DFT results

With revPBE+D3(BJ), we obtain for a (010)-oriented surface of orthorhombic Mg2HgZnO4 (Amm2) (8.0 Å slab) (remark: doubtful: it includes the strain energy of another functional's geometry) a surface energy σ of 1.89 J/m2. Calculations on the (0001) surface of corundum-type In2O3 (R-3c) (4.8 Å film) with PBEsol yield a surface energy σ of 1.25 J/m2. With PBE, we obtain for a (110)-oriented surface of cubic potassium hexafluorosilicate (11.4 Å slab) (remark: doubtful: it includes the strain energy of another functional's geometry) a surface energy σ of 0.20 J/m2. With PBE, we obtain for the (010) surface of GaAlN2 (Pmc21) (16.5 Å film) a surface energy σ of 1.63 J/m2. With revPBE+D3(BJ), we obtain for the (11-20) surface of In3Al2As2Sb3 (R3m) (4.4 Å film) (remark: doubtful: it includes the strain energy of another functional's geometry) a surface energy σ of 0.62 J/m2. Calculations on the (100) surface of HfTiO4 (I-4m2) (7.8 Å film) with WC yield a surface energy σ of 0.81 J/m2. With PW91, we obtain for a (110)-oriented surface of tetragonal TaAs (tantalum arsenide) (I41md) (6.1 Å slab) (remark: doubtful: it includes the strain energy of another functional's geometry) a surface energy σ of 1.79 J/m2. Calculations on the (010) surface of CaSn (Cmcm) (22.9 Å film) with PBEsol yield a surface energy σ of 0.45 J/m2.